Calculated properties

Q: What does r2SCAN give for a Zn atom (bonded to 4 O; 3.31 Å from the defect) at an O vacancy (charge +2; the missing O was bonded to 2 In and 1 Ga; nearest metals In at 2.5 Å, In at 2.6 Å, Ga at 2.6 Å, Ga at 3.2 Å and Zn at 3.2 Å) in InGaZnO4 (amorphous, quench rate = 3 K/ps) (remark: such values missed their lab check; a learned potential made the glass)?
A: The ⁶⁷Zn quadrupole coupling constant (C_Q) is -22.3 MHz and the electric field gradient asymmetry parameter is 0.38.